Task: estimate the MACE-MPA-0 (machine-learned potential) result for cubic Mg-Au-Ga-Hg compound Mg₄Au₄GaHg₃ (space group #215).
Answer: B0 52 GPa

Task: estimate the EAM (force field) result for 4H-Ag (space group #194) (+2.4% [112̄0] uniaxial strain).
Answer: lowest zone-center optical phonon frequency (negative if imaginary) 53.10 cm-1

Q: What does EAM (force field) give for TiAgAl (space group P63/mmc) (remark: doubtful: it relaxed to a cell whose proportions differ from the given one's by over 8%)?
A: The mean atomic volume is 18.0 Å3/atom.

Task: estimate the DFT-PBEsol result for rhombohedral magnesium iron fluoride (MgFeF₆) (space group #148) (remark: without LO-TO splitting).
Answer: highest Γ-point phonon frequency 614 cm-1

Task: estimate the GW (G₀W₀@PBE) result for monoclinic HfSn₂S₅Se (space group #8).
Answer: calculated band gap Eg 1.34 eV

Task: estimate the DD-PBE0 result for SnPtS3Se (space group Cm) (+3% uniaxial strain along [001], other dimensions held).
Answer: calculated band gap Eg 1.10 eV

Q: What does DFT-r2SCAN give for rock-salt BaO (space group Fm-3m)?
A: The mean atomic volume is 21.3 Å3/atom.

Task: estimate the DFT-r2SCAN result for monoclinic Rb₂KPdCl₅F (space group #8).
Answer: mean atomic volume 27.3 Å3/atom

Task: estimate the DFT-HSE06 result for tetragonal W-Mo-Pd compound W₂MoPd (space group #123).
Answer: mean atomic volume 15.4 Å3/atom

Task: estimate the DFT-PBEsol result for hexagonal bismuth copper oxide (BiCuO₂) (space group #194).
Answer: mean atomic volume 17.1 Å3/atom

Q: What does r2SCAN+D3(BJ)-ATM give for monoclinic MgBe₂ZnSe₂S₂ (space group #3)?
A: The orientationally averaged effective hole mass (harmonic average) is 0.506 mₑ, the maximum zone-centre vibrational frequency of the computational cell is 540.2 cm-1 and the mixing energy relative to MgBe₂ZnSe₄ and MgBe₂ZnS₄ in the P4̄2m structure is 10.24 meV/atom.

Task: estimate the DFT (LDA) result for orthorhombic Y₂S₂BrI (space group #25).
Answer: mean atomic volume 29.5 Å3/atom